amorphous-phase Ga2O3, H atom (neighbours Ga at 1.79 Å (which has 4 O); nearest O at 1.94 and 2.21 Å) at interstitial H (charge 0; as H on metal; nearest metals Ga at 1.8 Å, Ga at 2.5 Å, Ga at 2.5 Å, Ga at 2.8 Å and Ga at 3.0 Å) / HSE06 on r²SCAN geometries (remark: a learned potential made the glass; this form is never the stable one in HSE06) / local s spin magnetization inside the PAW sphere: 0.244 electrons